Calculated properties

Mo growth on Mo(111) by thermal ALD with Mo(C5H5)(CO)2(NO) as the precursor and O3 followed by H2 as co-reactants, doses: 10 Pa for 2 s then 100 Pa for 10 s then 100 Pa for 10 s, with 5 s purges
functional: a mean-field microkinetic model on r2SCAN+rVV10//rev-vdW-DF2 (worse than guessing on published processes)
remark: this model missed its lab check; the precursor already loosens a ligand as it lands; the model has no sink for the precursor's carbon, so any that stays limits growth; saturation is unsure, as dense layers rebuild the surface; no growth of Mo, with solid MoO2 favoured; that may be false, as this functional puts deposition too far uphill
net Mo growth per cycle (100 °C): 0.00 atoms/nm²
net Mo growth per cycle (200 °C): 0.00 atoms/nm²